Calculated properties

a-InGaZnO (In:Ga:Zn = 3:1:1), Ga atom (neighbours O at 1.80, 1.80, 1.84 and 1.88 Å; nearest metal Ga at 2.92 Å; 2.58 Å from the defect) at interstitial H (charge +1; as a hydroxyl; nearest metals In at 2.5 Å, Ga at 2.6 Å, Zn at 2.6 Å, In at 2.6 Å and In at 2.7 Å) by r2SCAN ΔSCF (remark: not checked against measurements; a learned potential made the glass; without the cell's charged background, about 0.2 eV higher per unit of positive charge) => ΔBE(Ga 2p) relative to the Ga mean in the defect-free film 0.00 eV
Si3N4 on polar Al0.25Ga0.75N surfaces, Ga atom (bonded to 4 N at 1.94 to 1.96 Å; 4.3 Å from the defect's centre; 5.9 Å into the Al0.25Ga0.75N from the interface at the metal face (0001) of Al0.25Ga0.75N) at interstitial H (charge +1; 3.9 Å into the Al0.25Ga0.75N from the interface at the metal face (0001) of Al0.25Ga0.75N) in a stack by HSE06 ΔSCF (remark: atoms' shifts narrowly missed their lab check; one small model of the interface) => Ga 2p binding energy shift referenced to the average in the interior of defect-free Al0.25Ga0.75N 0.27 eV
gallium(III) nitride, substitutional Li on the Ga site paired with a N vacancy, charge +1, atom: Ga with 3 N at 1.86 to 1.88 Å, 2.3 Å from the defect by HSE06 ΔSCF on r2SCAN geometries (remark: such values missed their lab check, which had only other elements) => Ga 2p BE shift vs. pristine crystal 1.47 eV
zinc-blende GaAs (F-43m), C on As's site next to interstitial Li, charge 0, atom: Ga with 1 C at 2.10 Å, 3 As at 2.48 to 2.59 Å and 1 Li at 2.62 Å, 2.1 Å from the defect by r2SCAN ΔSCF (remark: such values missed their lab check, which had only other elements; one k-point can split like atoms by about 0.3 eV) => Ga 2p BE shift vs. pristine crystal 0.03 eV, initial-state component of the gallium 2p XPS chemical shift, referenced to the defect-free host -0.01 eV, final-state term of the Ga 2p CLS (referenced to the defect-free bulk) 0.04 eV
amorphous Ga-Zn mixed oxide with a molar Ga-to-Zn ratio of 2:1, Ga atom (neighbours O at 1.82, 1.85, 1.89 and 1.92 Å; nearest metal Zn at 2.63 Å; 2.88 Å from the defect) at interstitial H (charge +1; as a hydroxyl; nearest metals Ga at 2.4 Å, Ga at 2.4 Å, Ga at 2.6 Å, Ga at 2.9 Å and Ga at 2.9 Å) by LAK ΔSCF on r2SCAN geometries (remark: not checked against measurements; a learned potential made the glass; includes a lasting rearrangement of the glass; without the cell's charged background, about 0.2 eV higher per unit of positive charge) => ΔBE(Ga 2p) relative to the Ga mean in the defect-free film 0.23 eV
a-InGaZnO4 cooled at a rate of 3 × 10¹² K/s, metal with a share of the trapped electrons at an O vacancy (charge 0) by r2SCAN ΔSCF (remark: not checked against measurements; a learned potential made the glass) => avg. ΔBE(Ga 2p) (20 Ga sites, vs. mean Ga BE of the defect-free film) -0.38 eV, Ga 2p BE shift vs. the defect-free film's Ga mean (lowest of 20 Ga sites) -0.91 eV, XPS binding-energy shift of Ga 2p from the gallium average in the defect-free film (highest value among 20 sites where the probed atom is Ga) 0.09 eV, Ga 2p binding energy shift scatter (1σ, 20 sites where the selected atom is Ga) 0.27 eV
Ga2O3 (amorphous), Ga atom (neighbours O at 1.81, 1.85, 1.87 and 1.88 Å; nearest metal Ga at 2.81 Å; 2.11 Å from the defect) at an O vacancy (charge +2; the missing O was bonded to 3 Ga; nearest metals Ga at 2.1 Å, Ga at 2.2 Å, Ga at 3.0 Å, Ga at 3.1 Å and Ga at 3.3 Å) by r2SCAN ΔSCF (remark: not checked against measurements; a learned potential made the glass; without the cell's charged background, about 0.2 eV higher per unit of positive charge) => ΔBE(Ga 2p) relative to the Ga mean in the defect-free film 0.63 eV
CuAu-I ordered InGaAs2 (P-4m2), Be on Ga's site, In and Ga in alternate (001) planes (the real alloy is mostly random), charge -1, atom: Ga with 4 As at 2.47 to 2.49 Å, 4.1 Å from the defect by r2SCAN ΔSCF (remark: such values missed their lab check, which had only other elements; one k-point can split like atoms by about 0.3 eV) => Ga 2p BE shift vs. pristine crystal -0.24 eV, initial-state component of the gallium 2p XPS chemical shift, referenced to the defect-free host -0.24 eV, final-state term of the Ga 2p CLS (referenced to the defect-free bulk) 0.00 eV
Al0.25Ga0.75N coherently grown on (0001)-oriented GaN, Ga atom (bonded to 1 H at 1.67 Å and 3 N at 1.92 to 1.93 Å; bonded to the added H; 0.9 Å into the GaN from the interface at the Ga face (0001) of GaN) at an N vacancy with added H (charge 0; 0.9 Å into the GaN from the interface at the Ga face (0001) of GaN) in a stack by HSE06 ΔSCF (remark: atoms' shifts narrowly missed their lab check; one small model of the interface; the alloy is an ordered stand-in) => defect-induced shift in the Ga 2p binding energy of the same atom 0.33 eV
amorphous Ga-Zn mixed oxide with a molar Ga-to-Zn ratio of 1:2, Ga atom (with a share of the trapped electrons; neighbours O at 1.86, 1.92 and 1.96 Å; nearest metal Ga at 2.48 Å; 1.73 Å from the defect) at an O vacancy (charge 0; the missing O was bonded to 3 Ga; nearest metals Ga at 1.4 Å, Ga at 1.7 Å, Ga at 2.4 Å, Zn at 3.4 Å and Zn at 3.7 Å) by LAK ΔSCF on r2SCAN geometries (remark: not checked against measurements; a learned potential made the glass; includes a lasting rearrangement of the glass) => ΔBE(Ga 2p) relative to the Ga mean in the defect-free film -0.08 eV
amorphous Ga-Zn mixed oxide with a molar Ga-to-Zn ratio of 5:1, Ga atom (with a share of the trapped electrons; neighbours O at 1.88, 1.90 and 1.97 Å; nearest metal Ga at 2.49 Å; 1.21 Å from the defect) at an O vacancy (charge 0; the missing O was bonded to 3 Ga; nearest metals Ga at 1.2 Å, Ga at 1.7 Å, Ga at 2.6 Å, Ga at 3.1 Å and Ga at 3.1 Å) by LAK ΔSCF on r2SCAN geometries (remark: not checked against measurements; a learned potential made the glass; includes a lasting rearrangement of the glass) => ΔBE(Ga 2p) relative to the Ga mean in the defect-free film -0.26 eV
Si3N4 on polar GaN surfaces, Ga atom (bonded to 4 N at 1.84 to 2.03 Å; 1.8 Å from the defect's centre; 1.3 Å into the GaN from the interface at the N face (000-1) of GaN) at an N dangling bond (backed by three Ga) (charge -1; 0.8 Å into the GaN from the interface at the N face (000-1) of GaN) in a stack by HSE06 ΔSCF (remark: atoms' shifts narrowly missed their lab check; one small model of the interface) => Ga 2p binding energy shift referenced to the average in the interior of defect-free GaN -0.42 eV
amorphous In-Ga oxide (In:Ga = 1:5), Ga atom (neighbours O at 1.78, 1.84, 1.88 and 1.95 Å; nearest metal Ga at 2.76 Å; 2.45 Å from the defect) at an O vacancy (charge +2; the missing O was bonded to 1 In and 2 Ga; nearest metals Ga at 2.1 Å, Ga at 2.4 Å, In at 2.5 Å, Ga at 3.6 Å and Ga at 3.6 Å) by r2SCAN ΔSCF (remark: not checked against measurements; a learned potential made the glass; includes a lasting rearrangement of the glass; without the cell's charged background, about 0.2 eV higher per unit of positive charge) => ΔBE(Ga 2p) relative to the Ga mean in the defect-free film 0.59 eV
gallium(III) phosphide, substitutional Zr on the Ga site, charge +1, atom: Ga with 4 P at 2.35 to 2.38 Å, 3.9 Å from the defect by PBEsol ΔSCF on r2SCAN geometries (remark: such values missed their lab check, which had only other elements; one k-point can split like atoms by about 0.3 eV) => Ga 2p BE shift vs. pristine crystal 0.31 eV
Al2O3-covered Al0.25Ga0.75N(0001), Ga atom (bonded to 3 N at 1.87 to 1.89 Å and 1 H at 1.91 Å; bonded to the added H; 3.5 Å into the Al0.25Ga0.75N from the interface at the N face (000-1) of Al0.25Ga0.75N) at interstitial H (charge +1; 5.4 Å into the Al0.25Ga0.75N from the interface at the N face (000-1) of Al0.25Ga0.75N) in a stack by PBEsol ΔSCF on HSE06 geometries (remark: atoms' shifts narrowly missed their lab check; one small model of the interface; the glass has partly ordered) => defect-induced shift in the Ga 2p binding energy of the same atom 1.23 eV, initial-state component of the Ga 2p CLS vs. the same atom in the defect-free cell 1.33 eV, ΔE_B^final(Ga 2p), screening term only, vs. the same atom without the defect -0.10 eV
a-InGaZnO (In:Ga:Zn = 1:3:6), Ga atom (neighbours O at 1.80, 1.80 and 1.83 Å; H at 1.69 Å; nearest metal Ga at 3.04 Å; 1.69 Å from the defect) at an O vacancy holding two H (charge +2; as one H on metal and a hydroxyl; the missing O was bonded to 2 Ga and 1 Zn; nearest metals Ga at 1.8 Å, Ga at 1.9 Å, Zn at 2.6 Å, Zn at 3.2 Å and Ga at 3.4 Å) by HSE06 ΔSCF on r2SCAN geometries (remark: not checked against measurements; a learned potential made the glass; without the cell's charged background, about 0.2 eV higher per unit of positive charge) => ΔBE(Ga 2p) relative to the Ga mean in the defect-free film 0.25 eV
a-InGaZnO (In:Ga:Zn = 3:2:1), Ga atom (with a share of the trapped electrons; neighbours O at 1.85, 1.90 and 1.91 Å; nearest metal Ga at 2.38 Å; 1.56 Å from the defect) at an O vacancy holding one H (charge -1; as H on metal; the missing O was bonded to 2 In and 2 Ga; nearest metals Ga at 1.6 Å, Ga at 1.7 Å, In at 2.5 Å, In at 2.9 Å and In at 3.5 Å) by r2SCAN ΔSCF (remark: not checked against measurements; a learned potential made the glass; metals trap two of the electrons, and in HSE06 such forms are almost never as stable as charge +1; includes a lasting rearrangement of the glass; without the cell's charged background, about 0.2 eV higher per unit of positive charge) => ΔBE(Ga 2p) relative to the Ga mean in the defect-free film -0.57 eV
amorphous In-Ga mixed oxide with a molar In-to-Ga ratio of 2:1, Ga atom (neighbours O at 1.83, 1.86 and 1.91 Å; H at 1.53 Å; nearest metal In at 3.01 Å; 1.53 Å from the defect) at an O vacancy holding two H (charge 0; as two H on metals; the missing O was bonded to 2 In and 2 Ga; nearest metals In at 1.9 Å, Ga at 2.1 Å, In at 2.1 Å, Ga at 2.9 Å and Ga at 3.4 Å) by r2SCAN ΔSCF (remark: not checked against measurements; a learned potential made the glass; includes a lasting rearrangement of the glass) => ΔBE(Ga 2p) relative to the Ga mean in the defect-free film -0.38 eV
amorphous In-Ga mixed oxide with a molar In-to-Ga ratio of 3:1, metal with a share of the trapped electrons at an O vacancy (charge 0) by HSE06 ΔSCF on r2SCAN geometries (remark: not checked against measurements; a learned potential made the glass; some sites may ionize in a larger cell; some sites aren't minima in HSE06) => avg. ΔBE(Ga 2p) (14 Ga sites, vs. mean Ga BE of the defect-free film) -0.52 eV, Ga 2p BE shift vs. the defect-free film's Ga mean (lowest of 14 Ga sites) -1.39 eV, XPS binding-energy shift of Ga 2p from the gallium average in the defect-free film (highest value among 14 sites where the probed atom is Ga) -0.14 eV, Ga 2p binding energy shift scatter (1σ, 14 sites where the selected atom is Ga) 0.33 eV
a-InGaZnO (In:Ga:Zn = 2:3:1), Ga atom (neighbours O at 1.82, 1.82, 1.84 and 1.93 Å; nearest metal Ga at 3.27 Å; 2.44 Å from the defect) at interstitial H (charge +1; as a hydroxyl; nearest metals Ga at 2.4 Å, Ga at 2.7 Å, Ga at 2.7 Å, Ga at 3.4 Å and In at 3.5 Å) by HSE06 ΔSCF on r2SCAN geometries (remark: not checked against measurements; a learned potential made the glass; without the cell's charged background, about 0.2 eV higher per unit of positive charge) => ΔBE(Ga 2p) relative to the Ga mean in the defect-free film 0.22 eV
amorphous In-Ga-Zn oxide (In:Ga:Zn = 1:4:1), Ga atom (neighbours O at 1.84, 1.85 and 1.85 Å; H at 1.54 Å; nearest metal Zn at 2.90 Å; 1.54 Å from the defect) at an O vacancy with one H 2.0 Å away (charge -1; as H on metal; the missing O was bonded to 1 In and 2 Ga; the metals nearest to the vacant site are Ga at 1.5 Å, In at 1.6 Å, Ga at 2.3 Å, Ga at 3.3 Å and Zn at 3.6 Å) by LAK ΔSCF on r2SCAN geometries (remark: not checked against measurements; a learned potential made the glass; metals trap two of the electrons, and in HSE06 such forms are almost never as stable as charge +1; without the cell's charged background, about 0.2 eV higher per unit of positive charge) => ΔBE(Ga 2p) relative to the Ga mean in the defect-free film -0.38 eV
amorphous InGa3Zn2O8 capped with amorphous Al2O3, Ga atom (bonded to 5 O at 1.86 to 2.04 Å; 2.8 Å from the defect's centre; 1.0 Å into the amorphous InGa3Zn2O8 from the interface) at interstitial O (charge 0; 0.9 Å into the amorphous InGa3Zn2O8 from the interface) in a stack by PBEsol ΔSCF on HSE06 geometries (remark: atoms' shifts narrowly missed their lab check; one small model of the interface) => ΔBE(Ga 2p) vs. the interior mean of defect-free amorphous InGa3Zn2O8 0.31 eV, initial-state Ga 2p CLS vs. the mean line of the defect-free a-InGa3Zn2O8 interior 0.21 eV, core-hole relaxation contribution to the Ga 2p chemical shift vs. the defect-free a-InGa3Zn2O8 interior average 0.10 eV
amorphous In-Ga mixed oxide with a molar In-to-Ga ratio of 1:2, Ga atom (neighbours O at 1.79, 1.82 and 1.84 Å; H at 1.63 Å; nearest metal In at 3.06 Å; 1.63 Å from the defect) at interstitial H (charge -1; as H on metal; nearest metals Ga at 1.6 Å, In at 1.9 Å, Ga at 2.9 Å, Ga at 3.3 Å and In at 3.6 Å) by HSE06 ΔSCF on r2SCAN geometries (remark: not checked against measurements; a learned potential made the glass; usually not the lowest form at this charge; without the cell's charged background, about 0.2 eV higher per unit of positive charge) => ΔBE(Ga 2p) relative to the Ga mean in the defect-free film -0.57 eV
amorphous Ga-Zn mixed oxide with a molar Ga-to-Zn ratio of 1:1, Ga atom (neighbours O at 1.81, 1.83 and 1.88 Å; H at 1.60 Å; nearest metal Zn at 2.89 Å; 1.53 Å from the defect) at an O vacancy holding two H (charge +2; as one H on metal and a hydroxyl; the missing O was bonded to 2 Ga and 1 Zn; nearest metals Ga at 1.5 Å, Zn at 2.4 Å, Ga at 2.5 Å, Zn at 3.1 Å and Zn at 3.3 Å) by LAK ΔSCF on r2SCAN geometries (remark: not checked against measurements; a learned potential made the glass; without the cell's charged background, about 0.2 eV higher per unit of positive charge) => ΔBE(Ga 2p) relative to the Ga mean in the defect-free film 0.30 eV